Task: estimate the SG4 result for ScYSe (space group P4/nmm, #129).
Answer: lowest zone-centre optic mode frequency (negative when imaginary) 111.2 1/cm

Task: estimate the SevenNet-l3i5 (machine-learned potential) result for PtPdCo6Zr8 (space group P2/m, #10) (remark: doubtful: it relaxed to a cell whose proportions differ from the given one's by over 8%).
Answer: lowest zone-centre optic mode frequency (negative when imaginary) 22.03 1/cm

Q: What does MACE-MPA-0 (machine-learned potential) give for SnSc2PtO6 (space group R3, #146)?
A: The lowest zone-centre optic mode frequency (negative when imaginary) is 29.29 1/cm.

Task: estimate the PET-OMat-S (machine-learned potential) result for Ag4NiMgSi2S8 (space group Amm2, #38).
Answer: lowest zone-centre optic mode frequency (negative when imaginary) 38.65 1/cm

Task: estimate the PET-MAD-S 1.6 (machine-learned potential) result for Sn2Au2Mg2Sr (space group R-3m, #166).
Answer: lowest zone-centre optic mode frequency (negative when imaginary) 38.50 1/cm

Q: What does SevenNet-0 (machine-learned potential) give for IrSr2O4 (space group P2/m, #10)?
A: The lowest zone-centre optic mode frequency (negative when imaginary) is 54.38 1/cm.

Task: estimate the PET-OMat-S (machine-learned potential) result for Ru4TiGe3 (space group I4/mmm, #139).
Answer: lowest zone-centre optic mode frequency (negative when imaginary) 103.2 1/cm

Q: What does r2SCAN+D3(BJ) give for C2H6N4Se2 (space group P2_1/c, #14) (at 4.5 GPa)?
A: The lowest zone-centre optic mode frequency (negative when imaginary) is 64.75 1/cm.

Task: estimate the PET-OMat-S (machine-learned potential) result for FeCaC (space group P4/nmm, #129).
Answer: lowest zone-centre optic mode frequency (negative when imaginary) 117.0 1/cm

Task: estimate the rVV10 result for P4SO6 (space group P2_1/c, #14) (at 2 GPa).
Answer: lowest zone-centre optic mode frequency (negative when imaginary) 55.78 1/cm

Q: What does SevenNet-l3i5 (machine-learned potential) give for Fe4UC4 (space group I4/m, #87)?
A: The lowest zone-centre optic mode frequency (negative when imaginary) is 97.12 1/cm.

Task: estimate the DFT (PBEsol) result for InMn2Ti (space group P4/mmm, #123) (remark: doubtful).
Answer: lowest zone-centre optic mode frequency (negative when imaginary) 120.6 1/cm

Task: estimate the PET-OMat-S (machine-learned potential) result for Sc3Ni2Al (space group P4/mmm).
Answer: lowest zone-centre optic mode frequency (negative when imaginary) 101.6 1/cm

Q: What does DFT (PBEsol) give for Ga2Si2Se7 (space group C2/m, #12)?
A: The lowest zone-centre optic mode frequency (negative when imaginary) is -125.5 1/cm.

Task: estimate the DFT (PBEsol) result for Ca4SiGe3 (space group Cm).
Answer: lowest zone-centre optic mode frequency (negative when imaginary) 94.23 1/cm

Task: estimate the EAM (force field) result for Pd5Co3 (space group P4/mmm, #123).
Answer: lowest zone-centre optic mode frequency (negative when imaginary) 62.33 1/cm